## restructured form of amorphous SiO$_2$ with F, one impact of a neutral 25 eV Xe atom, incident along the normal, on a line that passes 0.56 Å from F 1.4 Å below the top and 0.92 Å from Si 2.3 Å below the top, slab at 0 K
PBEsol on r2SCAN geometries results
remark: not checked against measurements; the slab is thin for this impact; one trajectory, not a mean; a learned potential made the glass
residual energy change ΔE (relaxed slab and departed species at rest minus unperturbed slab and free projectile): 3.56 eV

## Si(100)-2×1 fully covered by F-Si-Si-F dimers, one impact of a neutral 25 eV Kr atom, incident along the normal, aimed at a point 0.1 Å from the highest Si atom, on a line that passes 0.59 Å from F 1.5 Å above the top and 0.10 Å from Si at the top, slab at 0 K
PBEsol on r2SCAN geometries results
remark: not checked against measurements; one trajectory, not a mean
residual energy change ΔE (relaxed slab and departed species at rest minus unperturbed slab and free projectile): 5.69 eV

## free monolayer of h-BN, one impact of a neutral 50 eV Ar atom, incident at 30° from the normal, on a line that passes 1.01 Å from N at the top and 0.24 Å from B at the top, slab at 0 K
PBEsol on r2SCAN geometries results
remark: not checked against measurements; one trajectory, not a mean
residual energy change ΔE (relaxed slab and departed species at rest minus unperturbed slab and free projectile): 17.03 eV

## hydroxylated monoclinic HfO2(001), with 7.6 bridging OH per nm², after adding 7.6 HF per nm², one impact of a neutral 50 eV Ar atom, incident along the normal, aimed at a point 0.1 Å from the highest Hf atom, on a line that passes 0.70 Å from F at the top and 1.99 Å from H at the top, slab at 0 K
DFT (r2SCAN) results
remark: not checked against measurements; a longer run might end differently; an atom too slow to escape was removed all the same; one trajectory, not a mean
residual energy change ΔE (relaxed slab and departed species at rest minus unperturbed slab and free projectile): 4.63 eV